{"compound": "ordered GaP0.75Sb0.25", "space_group": "Amm2", "method": "MS2", "theoretical minimum direct band gap [eV]": 0.253}
{"compound": "Ta3Mo3N4", "space_group": "P4mm", "system": "under +4.5% shear between [001] and [110]", "method": "revPBE", "DOS within ~0.2 eV of E_F [states/eV per atom]": 0.312}
{"compound": "GaN", "space_group": "P63/mmc", "method": "DFT (LDA)", "lowest ω_opt(Γ) (< 0 if imaginary) [1/cm]": -25.70}
{"compound": "ordered Sn0.25Si0.75O2", "space_group": "C2", "method": "DFT-PBE", "remark": "doubtful: it includes the strain energy of another functional's geometry", "E_form [eV atom⁻¹]": -2.38}